DFT results

| compound | symmetry | theory | calculated bandgap [eV] |
|---|---|---|---|
| Rh2Pd7 | Fmmm | LDA | 0.00 |